2H-moly disulfide, H interstitial; r2SCAN+rVV10 with HSE06 band edges; zero phonon line (hole capture at charge 0) 0.98 eV; relaxation energy (hole capture at charge 0) 0.54 eV; emission peak if radiative (hole capture at charge 0) 0.44 eV; emission width at 300 K (hole capture at charge 0) 0.44 eV